Simulation summary

formula  system  functional  remark  Δ_rE relative to the infinitely separated molecule and glass, negative if exoergic [eV]
methyl-terminated OSG (SiCOH) with Me/Si ≈ 0.33 (Si₃₀C₁₀O₅₅H₃₀ cell)  reaction Si-O + CH3OH → Si-OCH3 + H-O of one molecule with one Si-O bond, one site chosen for a low-lying TS, d(Si–O) = 1.62 Å, ∠Si–O–Si = 122°, 4 O on the attacked Si, 2 Si on the leaving O  r2SCAN+rVV10  this method missed its lab check on reaction energies; the glass is a bond-switching model  -0.34